First-principles data

O vacancy near the amorphous SiO₂/β-Ga₂O₃(2̄01) interface, 6.1 Å into the β-Ga2O3 from interface 1, at a site bonded to 4 Ga | HSE06 (remark: one site in one model; not converged with the cell's size; this method missed its lab check) | effective correlation energy U_eff at charge state +1 -1.00 eV
amorphous form of Ga₂O₃, O atom (bonded to 3 Ga; 3.77 Å from the defect) at an O vacancy holding one H (charge +1; as H on metal; the missing O was bonded to 3 Ga; nearest metals Ga at 1.9 Å, Ga at 1.9 Å, Ga at 2.2 Å, Ga at 3.2 Å and Ga at 3.4 Å) | LAK on r2SCAN geometries (remark: such values missed their lab check; a learned potential made the glass) | ¹⁷O NMR quadrupolar coupling parameter C_Q 6.26 MHz
gaseous ZnMePh, name: methyl(phenyl)zinc | G0W0@ωB97X-D3(BJ)//ωB97X-D3(BJ) (remark: not checked against measurements) | electron binding energy of occupied level 14, numbered downward from the highest with degenerate levels taken together 17.1 eV | electron binding energy of occupied level 15, numbered downward from the highest with degenerate levels taken together 19.2 eV | electron binding energy of occupied level 16, numbered downward from the highest with degenerate levels taken together 21.7 eV | electron binding energy of occupied level 17, numbered downward from the highest with degenerate levels taken together 23.2 eV | electron binding energy of occupied level 18, numbered downward from the highest with degenerate levels taken together 26.0 eV
wurtzite ZnS with 50% Mg on the cation sublattice, stress-free, one quasi-random Zn24Mg24S48 cell | r²SCAN (remark: not checked against measurements) | √(C_33^D/ρ) 6.23 km/s